| crystal | symmetry | system | theory | remark | step-edge dipole p_step per unit cell along the step (positive if the work function drops) [D] |
|---|---|---|---|---|---|
| iridium (Ir) | No. 225 | [011]-oriented step edge on the (100) face, unreconstructed, one layer high, from the vicinal (3 -1 1) surface with terraces 4.1 Å wide | RPBE on rescaled PBEsol geometries | such dipoles came out smaller than the few measured ones | 0.098 |